Compound	Symmetry	Method	Remark	ΔH_mix relative to Ti3Cr5 (Im-3m) and Ti3Mn5 (Im-3m) [meV atom⁻¹]
rhombohedral Cr2Mn3Ti3	R-3m, rhombohedral	optB88-vdW	doubtful: it includes the strain energy of another functional's geometry	-62.41